compound  space group  case  method  remark  surface energy γ [J/m^2]
Pd3Sr2  #64  (110) face, 7.2 Å thick film  DFT-HSE06  doubtful: it includes the strain energy of another functional's geometry  0.94